Simulation summary

TaNi2Cu (space group C2/m) was studied in DFT (r2SCAN), where its modulus of rigidity equals 72 GPa and its elastic modulus equals 193 GPa.
BeCdSi2As4 (space group I-4) was studied in DFT (r2SCAN), where its modulus of rigidity equals 46 GPa and its elastic modulus equals 115 GPa.